Simulation summary

trigonal TiZr5N6 (space group No. 164) by PBEsol -> density of electronic states g(E) within roughly 0.4 eV on either side of the Fermi level 0.331 states/eV per atom
Ca2AlO4 (space group I4/mmm), neutral O vacancy (next to 2 Al), 35-atom cell by HSE06 -> density of electronic states g(E) within roughly 0.4 eV on either side of the Fermi level 0.426 states/eV per atom
La3Sc2Ge3 (space group P63/mcm), neutral Ge-on-Sc antisite, 32-atom cell by r2SCAN+SOC -> density of electronic states g(E) within roughly 0.4 eV on either side of the Fermi level 0.783 states/eV per atom
BaTeSe2 (space group P4mm) by HSE06 (remark: doubtful: the k-mesh, or the interpolation on it, may be too coarse) -> density of electronic states g(E) within roughly 0.4 eV on either side of the Fermi level 0.053 states/eV per atom
NbW6CN6 (space group P3m1) by optB86b-vdW -> density of electronic states g(E) within roughly 0.4 eV on either side of the Fermi level 0.432 states/eV per atom
monoclinic Ti4C2SnPb (space group No. 10) by LDA -> density of electronic states g(E) within roughly 0.4 eV on either side of the Fermi level 0.603 states/eV per atom, E_mix (ref. Ti2CSn and Ti2CPb, both R-3m) 3.704 meV/atom
triclinic Pd2F5 (space group No. 2), Cl_F defect (site 2 of 3), 1 in 20 by r2SCAN -> density of electronic states g(E) within roughly 0.4 eV on either side of the Fermi level 0.453 states/eV per atom
LaAgCuGe2 (space group I-4m2), neutral Ag-on-Cu antisite, 25-atom cell by HSE06 -> density of electronic states g(E) within roughly 0.4 eV on either side of the Fermi level 0.222 states/eV per atom
MgPtZn (space group F-43m) by PBEsol (remark: doubtful) -> density of electronic states g(E) within roughly 0.4 eV on either side of the Fermi level 0.339 states/eV per atom, GH 20.73 GPa, isotropic Young's modulus in the Voigt–Reuss–Hill (VRH) scheme 57.94 GPa, stiffness matrix element C44 19.20 GPa, νH 0.397, polycrystalline longitudinal sound velocity 3.755 km/s
Ba2MgZn3Si4 (space group P-4m2), Pb substituting for Si (site 1 of 3), 25% Pb by r2SCAN+SOC -> density of electronic states g(E) within roughly 0.4 eV on either side of the Fermi level 0.182 states/eV per atom
hexagonal Al3MnZr3Si2 (space group No. 189), neutral Zr_Si defect, 27-atom cell by MGGAC -> density of electronic states g(E) within roughly 0.4 eV on either side of the Fermi level 0.464 states/eV per atom
monoclinic Ni2PtPdCs4H12 (space group No. 12) by HSE06 -> density of electronic states g(E) within roughly 0.4 eV on either side of the Fermi level 0.116 states/eV per atom
HfTa2AlC2 (space group P63/mmc), Ti substituting for Hf, 25% Ti by vdW-DF-cx -> density of electronic states g(E) within roughly 0.4 eV on either side of the Fermi level 0.280 states/eV per atom
orthorhombic NiCoB (space group No. 43) by r2SCAN-L -> density of electronic states g(E) within roughly 0.4 eV on either side of the Fermi level 0.854 states/eV per atom
cubic InPtBa2O6 (space group No. 225), N_O defect, 1 in 24 by PBEsol -> density of electronic states g(E) within roughly 0.4 eV on either side of the Fermi level 0.542 states/eV per atom
monoclinic WNb2TiC2 (space group No. 6), neutral V_W defect (site 2 of 2), 24-atom cell by rev-vdW-DF2 -> density of electronic states g(E) within roughly 0.4 eV on either side of the Fermi level 0.644 states/eV per atom